HSE predicts that a zinc atom occupying an aluminum lattice site neighboring a fluorine atom occupying an oxygen lattice site in α-Al2O3 in R-3c (charge -1, spin 1/2, about C1 symmetry, nucleus: O with 4 Al at 1.86 to 1.98 Å, 3.17 Å from the atom with the most spin) (remark: this charge is never the stable one) has a ¹⁷O A-tensor eigenvalue of smallest magnitude of -93.6 MHz, an intermediate-magnitude principal value of the ¹⁷O hyperfine tensor of -93.8 MHz, a ¹⁷O HFC principal value Aii (greatest in magnitude) of -111 MHz and a core spin-polarisation contribution to A_iso(¹⁷O) of 2.68 MHz.
r²SCAN gives wurtzite GaN with Zn on 16.7% of the cation sites and Hf on 16.7% of the cation sites ((0001) film at +2% biaxial strain, one quasi-random Ga32Zn8Hf8N48 cell, uniform polarization reversal through the layered hexagonal structure) (remark: the same calculation in r2SCAN+rVV10 missed its lab check; real films switch at far lower fields) a forward intrinsic coercive field (maximum-slope estimate from the switching path) of 24.7 MV/cm and an Ec (intrinsic, max. path slope, backward) of 24.6 MV/cm.
B3LYP-D4/C-PCM predicts that the first intermediate in the aqueous cleavage of the B-N bond of B(NH2)2-NHB(NH2)2 (a cluster model of boron nitride) by water (3 further explicit waters, in pure water, associative path; at this point: adduct) has a B(central)–N(leaving) bond length of 1.509 angstrom, a length of the new B-O bond of 1.480 angstrom and an angle between the newly formed bond and the leaving-group bond of 114 deg.
BEEF-vdW on rev-vdW-DF2 geometries gives an ordered monolayer of the carboxylic acid C3H6O2 (R-COOH → RCOO* + H*, R = ethyl, H* on a surface anion) on bare SnO2(110) in the rutile structure (2.33 molecules per nm², 1 per cell) (remark: this kind of calculation missed its lab check; sensitive to the slab's thickness; such changes were mostly too negative) a work function shift relative to the uncoated surface, from the vacuum potential step in the absence of band bending of -2.09 eV.
HISS gives the oxygen vacancy with an added nitrogen atom near the interface of amorphous HfO2 deposited on monolayer WS2 (1.1 Å into the amorphous HfO2 from interface 1) (remark: one site in one model; a metastable level in HSE06; the same calculation in HSE06 missed its lab check) a thermodynamic charge transition level ε(+1/0) relative to the valence band maximum of monolayer WS2 of 1.79 eV and a thermodynamic charge transition level ε(0/-1) relative to the valence band maximum of monolayer WS2 of 1.84 eV.
r²SCAN gives Al on Hf's site next to Si on Hf's site in monoclinic HfO2 in P21/c (in its lowest form at each charge) (remark: not checked against measurements) a relaxation volume in charge state -1 with the Fermi level at the valence band maximum of -3.5 Å³, a relaxation volume for q = -1, EF at the CBM of -4.4 Å³, a dE_f/dε_∥ ((001) biaxial strain, tension positive, charge state -1, EF = E_VBM) of 302 meV/% and a ∂E_form/∂ε for [100] uniaxial loading with free lateral relaxation, tensile strain positive, charge -1, Fermi energy at the VBM of 62 meV/%.
r2SCAN+rVV10 gives the etch step CH2F2(g) → CH2F (on 1 Sb) + F (on 1 Ga) (CH2F2 breaking its C-F bond) on clean GaSb(110) (1.58 nm² cell) (remark: charges from the smooth valence density) a summed Bader partial charge of the atoms supplied by the gas (transition state) of -0.28 e and a total Bader charge Q of the gas-derived atoms in the adsorbed-product structure of -0.98 e.
a mean-field microkinetic model on RPBE//rev-vdW-DF2 (worse than guessing on published processes) gives plasma-free ALD of Mo metal on Mo(110) by successive pulses of Mo(C6H6)2, O2 and H2 (doses: 10 Pa for 2 s then 100 Pa for 10 s then 100 Pa for 10 s, with 5 s purges) (remark: this model missed its lab check; the model has no sink for the precursor's carbon, so any that stays limits growth; no sign that the precursor is stable; saturation is unsure, as dense layers rebuild the surface; the window has gaps) a high-temperature end of the ALD window for a scan from 50 to 400 °C of 275 °C.
rev-vdW-DF2 gives the band of the symmetric C-H stretch of CH3 bonded to Si (3 modes per cell) at the reacting site before the step O-SiMe3* + AlCl3 → O-AlCl2* + SiMe3Cl (earlier: SiMe3(NMe2) binds at O-H and loses NMe2 as HNMe2) on SiO2(101) (α-cristobalite, 4.9 single silanols/nm²) (1.6 nm² cell) a mean length of the bonds involved in the stretch of 1.103 angstrom.
r2SCAN+rVV10 gives the WOCl4 adsorption complex on clean Rh(111) (coverage 1.01 per nm², intact) (remark: partly dissociated, with a bond stretched by over 18%; at best metastable, as a reacted form is lower in r2SCAN+rVV10) a deformation energy of the surface of 0.33 eV, an E_def(adsorbate) of 3.70 eV, an interaction energy between the distorted adsorbate and distorted surface of -7.81 eV, an Ec^nl contribution to E_ads of -0.90 eV, a change in zero-point energy upon adsorption of 0.00 eV and a maximum harmonic frequency of the adsorbate of 861 cm^-1.
ωB97M-V//ωB97X-D3(BJ) gives the gas-phase abstraction WH2Cp2 + O → WHCp2 + OH a quantum tunnelling correction factor at 100 °C from the Eckart model for the highest transition state of 1, a quantum tunnelling correction factor at 200 °C from the Eckart model for the highest transition state of 1, a quantum tunnelling correction factor at 300 °C from the Eckart model for the highest transition state of 1 and a quantum tunnelling correction factor at 400 °C from the Eckart model for the highest transition state of 1.
DD-PBE0 on HSE06 geometries gives a lithium atom occupying a magnesium lattice site neighboring a lithium atom occupying a magnesium lattice site in rock-salt MgO (charge -1, spin 1/2, about C2v symmetry, nucleus: O with 6 Mg at 2.10 to 2.17 Å, 2.78 Å from the atom with the most spin) (remark: HSE06, which gave the structure, may spread the hole too far) an isotropic part of the ¹⁷O hyperfine tensor of -14.2 MHz, an electron–nuclear dipolar coupling constant T for ¹⁷O (A∥ = A_iso + 2T) of -15.5 MHz, a ¹⁷O NQCC of -1.96 MHz and a N↑ − N↓ in the atom's Voronoi cell of 0.088 electrons.